{"compound": "orthorhombic FrMgNiF₆", "space_group": "Imma", "method": "r²SCAN+U", "volume [Å³/atom]": 14.8}